Relaxed structures from a DFT study of these cases:
- bis(ethylbenzene)molybdenum adsorbed on amorphous SiO2 with 4.1 F per nm²
- the reaction Mo(PhEt)2 → Mo(PhEt)* + PhEt (Mo(PhEt)2 = bis(ethylbenzene)molybdenum) on amorphous SiO2 with 4.1 F per nm²

They can include metastable forms and reference structures, such as a clean host or a free molecule. Learned potentials proposed many of the starting structures, and made any amorphous part.

A slab (C8F6H16MoO54Si29), relaxed in r2SCAN+rVV10 with the first 34 atoms held:
114
Lattice="12.0481 0 0 -0.1842 12.0409 0 0 0 32.5" pbc="T T F"
H 6.495 8.504 6
H 1.397 2.37 6.221
H 5.891 4.253 6.189
H 11.44 11.547 6.236
O 0.269 11.59 6.618
O 0.771 2.226 6.933
O 8.161 3.645 7.092
H 10.634 4.226 7.212
Si 6.606 3.958 7.436
Si 6.571 8.685 7.449
Si 0.771 0.764 7.654
O 7.192 10.182 7.744
H 2.94 4.14 7.884
Si 9.444 3.98 8.027
O 5.941 2.668 8.148
O 7.549 7.546 8.092
O 5.076 8.57 8.086
O 2.237 0.405 8.21
O 6.488 5.182 8.481
O 9.145 0.083 8.704
O 11.695 0.874 8.784
O 9.067 5.368 8.81
O 3.884 10.753 8.875
O 9.703 2.679 8.951
Si 7.654 6.183 8.968
Si 7.948 10.878 9.001
Si 3.326 0.06 9.347
Si 10.2 1.178 9.301
Si 4.285 9.267 9.312
O 8.806 9.659 9.647
O 2.968 8.441 9.835
O 6.863 11.426 10.101
O 5.329 9.28 10.562
O 2.308 11.819 10.685
Si 3.016 4.299 9.327
O 3.026 5.895 9.453
O 4.472 1.162 9.66
Si 5.356 2.515 9.657
O 4.385 3.748 9.99
O 1.806 3.591 10.137
O 7.323 6.442 10.531
Si 2.847 7.019 10.567
O 6.55 2.621 10.761
O 10.355 1.101 10.904
Si 9.184 9.483 11.224
O 1.399 6.772 11.26
O 10.659 10.032 11.509
O 11.75 3.281 11.554
O 4.126 7.04 11.576
O 9.061 3.192 11.735
Si 1.322 3.32 11.664
O 9.008 7.966 11.742
Si 7.105 11.499 11.707
Si 7.631 2.448 11.945
Si 10.472 2.374 11.91
Si 4.964 8.398 11.919
O 7.968 0.873 12.045
Si 7.661 7.09 11.964
Si 2.005 0.292 12.136
O 8.141 10.347 12.099
O 1.968 1.921 12.197
O 0.32 11.818 12.369
O 6.403 7.959 12.518
O 1.729 4.581 12.616
Si 1.209 6.117 12.742
O 5.854 11.373 12.733
Si 11.391 10.63 12.821
O 4.005 9.273 12.875
H 5.068 4.924 13.072
O 7.975 5.963 13.082
O 2.759 11.624 13.253
O 10.708 1.853 13.412
O 7.109 2.831 13.433
O 11.754 6.067 13.387
O 0.175 9.379 13.406
O 1.921 7.254 13.665
H 4.39 2.668 13.944
O 10.321 11.29 13.865
C 4.564 4.843 14.033
Si 3.359 10.289 13.961
Si 1.136 8.497 14.368
Si 5.896 11.39 14.374
Si 10.223 0.736 14.461
C 4.181 3.56 14.532
F 9.23 4.224 14.535
Si 8.619 5.676 14.508
H 4.706 6.974 14.511
O 8.698 1.102 14.842
Si 7.327 1.946 14.771
C 4.348 6.002 14.839
O 6.165 0.853 14.932
H 1.621 1.718 14.914
Si 11.368 6.464 14.925
O 9.767 6.708 14.942
O 2.269 9.521 14.884
F 7.129 10.547 14.863
O 4.549 10.746 14.944
O 0.122 7.782 15.425
F 7.532 5.716 15.664
F 11.036 0.856 15.796
C 3.59 3.415 15.826
H 3.896 1.31 15.941
F 11.7 5.268 15.886
C 1.774 1.683 15.997
F 7.274 2.929 16.026
Mo 5.46 4.546 15.972
C 3.732 5.879 16.117
H 1.525 0.678 16.346
C 3.211 2.059 16.347
H 1.065 2.381 16.445
C 3.365 4.588 16.604
H 3.634 6.749 16.758
H 3.335 2.04 17.436
H 2.984 4.486 17.616

A slab (C8F6H16MoO54Si29), relaxed in r2SCAN+rVV10 with the first 34 atoms held:
114
Lattice="12.0481 0 0 -0.1842 12.0409 0 0 0 32.5" pbc="T T F"
H 6.495 8.504 6
H 1.397 2.37 6.221
H 5.891 4.253 6.189
H 11.44 11.547 6.236
O 0.269 11.591 6.618
O 0.771 2.226 6.933
O 8.161 3.645 7.092
H 10.633 4.226 7.212
Si 6.606 3.958 7.436
Si 6.571 8.685 7.449
Si 0.771 0.764 7.654
O 7.192 10.182 7.744
H 2.94 4.14 7.884
Si 9.444 3.98 8.027
O 5.941 2.668 8.148
O 7.549 7.546 8.092
O 5.076 8.57 8.086
O 2.237 0.405 8.21
O 6.488 5.182 8.481
O 9.145 0.083 8.704
O 11.695 0.874 8.784
O 9.067 5.368 8.81
O 3.884 10.753 8.875
O 9.703 2.679 8.951
Si 7.654 6.183 8.968
Si 7.948 10.878 9.001
Si 3.326 0.06 9.347
Si 10.2 1.178 9.301
Si 4.285 9.267 9.312
O 8.806 9.659 9.647
O 2.968 8.441 9.835
O 6.863 11.426 10.101
O 5.329 9.28 10.562
O 2.308 11.819 10.685
Si 3.017 4.299 9.327
O 3.026 5.895 9.453
O 4.472 1.162 9.659
Si 5.356 2.515 9.657
O 4.385 3.748 9.989
O 1.806 3.591 10.137
O 7.321 6.442 10.531
Si 2.846 7.019 10.567
O 6.55 2.621 10.761
O 10.354 1.1 10.904
Si 9.184 9.483 11.224
O 1.399 6.773 11.26
O 10.659 10.032 11.51
O 11.749 3.281 11.553
O 4.126 7.04 11.576
O 9.061 3.192 11.734
Si 1.321 3.32 11.664
O 9.007 7.966 11.741
Si 7.105 11.499 11.707
Si 7.631 2.448 11.945
Si 10.472 2.374 11.91
Si 4.963 8.399 11.919
O 7.968 0.873 12.045
Si 7.661 7.09 11.963
Si 2.005 0.292 12.136
O 8.141 10.346 12.099
O 1.968 1.921 12.198
O 0.32 11.817 12.369
O 6.402 7.959 12.518
O 1.728 4.581 12.616
Si 1.208 6.117 12.742
O 5.854 11.373 12.733
Si 11.391 10.63 12.822
O 4.004 9.273 12.875
H 5.056 4.923 13.072
O 7.975 5.963 13.082
O 2.759 11.624 13.253
O 10.708 1.854 13.412
O 7.109 2.831 13.433
O 11.753 6.067 13.387
O 0.175 9.379 13.406
O 1.92 7.253 13.665
H 4.39 2.663 13.946
O 10.321 11.29 13.865
C 4.559 4.838 14.035
Si 3.359 10.289 13.961
Si 1.136 8.497 14.369
Si 5.896 11.39 14.374
Si 10.223 0.737 14.461
C 4.182 3.554 14.535
F 9.23 4.224 14.534
Si 8.618 5.675 14.508
H 4.696 6.969 14.514
O 8.698 1.103 14.842
Si 7.327 1.946 14.771
C 4.341 5.996 14.842
O 6.166 0.852 14.932
H 1.624 1.713 14.916
Si 11.367 6.464 14.925
O 9.766 6.707 14.942
O 2.269 9.521 14.884
F 7.129 10.546 14.862
O 4.549 10.746 14.944
O 0.121 7.782 15.425
F 7.531 5.715 15.663
F 11.036 0.857 15.795
C 3.593 3.407 15.83
H 3.9 1.303 15.941
F 11.699 5.268 15.885
C 1.778 1.675 15.998
F 7.275 2.929 16.026
Mo 5.461 4.543 15.973
C 3.731 5.87 16.123
H 1.529 0.669 16.344
C 3.215 2.051 16.349
H 1.068 2.371 16.448
C 3.367 4.578 16.609
H 3.635 6.74 16.766
H 3.339 2.03 17.437
H 2.987 4.475 17.621

A slab (C16F6H26MoO54Si29), relaxed in r2SCAN+rVV10 with the first 34 atoms held:
132
Lattice="12.0481 0 0 -0.1842 12.0409 0 0 0 32.5" pbc="T T F"
H 6.495 8.504 6
H 1.397 2.37 6.221
H 5.891 4.253 6.189
H 11.44 11.547 6.236
O 0.269 11.591 6.618
O 0.771 2.226 6.933
O 8.161 3.645 7.092
H 10.633 4.226 7.212
Si 6.606 3.958 7.436
Si 6.571 8.685 7.449
Si 0.771 0.764 7.654
O 7.192 10.182 7.744
H 2.94 4.14 7.884
Si 9.444 3.98 8.027
O 5.941 2.668 8.148
O 7.549 7.546 8.092
O 5.076 8.57 8.086
O 2.237 0.405 8.21
O 6.488 5.182 8.481
O 9.145 0.083 8.704
O 11.695 0.874 8.784
O 9.067 5.368 8.81
O 3.884 10.753 8.875
O 9.703 2.679 8.951
Si 7.654 6.183 8.968
Si 7.948 10.878 9.001
Si 3.326 0.06 9.347
Si 10.2 1.178 9.301
Si 4.285 9.267 9.312
O 8.806 9.659 9.647
O 2.968 8.441 9.835
O 6.863 11.426 10.101
O 5.329 9.28 10.562
O 2.308 11.819 10.685
Si 3.012 4.296 9.328
O 3.01 5.891 9.464
O 4.471 1.164 9.659
Si 5.358 2.515 9.661
O 4.38 3.747 9.989
O 1.8 3.588 10.139
O 7.31 6.455 10.521
Si 2.849 7.023 10.572
O 6.536 2.623 10.782
O 10.343 1.094 10.903
Si 9.185 9.481 11.223
O 1.402 6.8 11.275
O 11.733 3.274 11.544
O 10.665 10.02 11.502
O 4.13 7.033 11.58
Si 1.302 3.31 11.657
O 9.005 7.965 11.739
Si 7.101 11.495 11.709
O 9.046 3.183 11.754
Si 10.455 2.365 11.911
Si 4.968 8.397 11.92
Si 7.611 2.446 11.977
Si 7.662 7.083 11.958
Si 2.008 0.288 12.138
O 7.954 0.871 12.056
O 8.15 10.352 12.099
O 1.964 1.922 12.204
O 0.321 11.816 12.358
O 6.403 7.952 12.522
O 1.694 4.579 12.618
Si 1.174 6.121 12.735
O 5.848 11.35 12.729
Si 11.411 10.611 12.807
O 3.99 9.251 12.876
O 7.98 5.931 13.039
O 2.753 11.603 13.25
O 11.704 6.114 13.335
O 10.72 1.835 13.404
O 0.227 9.358 13.352
O 7.101 2.817 13.472
H 4.113 3.868 13.659
O 1.923 7.186 13.721
H 4.351 5.598 13.948
O 10.359 11.26 13.875
Si 3.359 10.277 13.965
C 4.353 4.613 14.421
Si 1.137 8.478 14.363
Si 5.898 11.381 14.374
Si 10.254 0.713 14.458
Si 8.538 5.684 14.518
F 9.181 4.245 14.587
O 8.731 1.058 14.845
Si 7.362 1.922 14.813
H 5.362 4.414 14.781
O 6.179 0.839 14.924
Si 11.299 6.492 14.877
O 9.705 6.721 14.928
O 2.273 9.493 14.889
F 7.131 10.531 14.854
O 4.557 10.72 14.939
H 1.545 2.566 15.034
H 2.362 4.852 15.258
O 0.071 7.798 15.393
C 3.362 4.552 15.585
F 7.379 5.784 15.56
C 2.304 2.246 15.742
F 11.116 0.859 15.763
F 11.678 5.279 15.805
H 1.518 0.225 15.935
F 7.302 2.877 16.051
C 2.29 0.919 16.249
C 3.286 3.176 16.178
H 3.672 5.264 16.355
C 4.241 2.761 17.143
C 3.266 0.51 17.191
H 4.985 3.468 17.492
C 4.235 1.434 17.647
H 3.064 11.542 17.585
H 2.225 6.153 17.722
H 11.193 2.602 17.752
Mo 2.177 2.335 18.004
H 0.305 4.775 18.043
H 4.965 1.135 18.391
C -0.03 2.681 18.449
C 0.636 3.921 18.618
C 2.076 6.475 18.755
H 1.035 6.784 18.861
H 2.699 7.354 18.93
H 11.94 0.596 19.048
C 0.39 1.549 19.186
C 1.737 4.047 19.498
H 3.514 5.189 19.719
C 2.434 5.365 19.733
C 1.493 1.655 20.065
C 2.17 2.893 20.207
H 1.837 0.785 20.611
H 2.197 5.696 20.752
H 3.023 2.968 20.874
